Simulation summary

Within DFT-r2SCAN, vanadium monoxide [No. 148] is found to have a formation energy of -2.24 eV per atom. In experiments on VO (Fm-3m), the formation enthalpy is -418 kJ/mol (298 K).